DFT results

r²SCAN gives BiMnIn2S6 (#11) a fastest spin-wave speed of 14 km s⁻¹.
r²SCAN predicts that KMnIrO6 (#149) has a fastest spin-wave speed of 3.9 km s⁻¹ and a slowest spin-wave velocity vsw of 0.65 km s⁻¹.
r²SCAN gives CrMoO3 (#148) a fastest spin-wave speed of 28 km s⁻¹ and a slowest spin-wave velocity vsw of 15 km s⁻¹.